DFT results

monoclinic TiTeSe2 in Pm, +3.6% uniaxial strain parallel to [100] by r2SCAN+D3(BJ) → average volume per atom 23.7 A^3/atom
tetragonal In2Ca3O5Se in P4/mmm by r2SCAN → average volume per atom 16.3 A^3/atom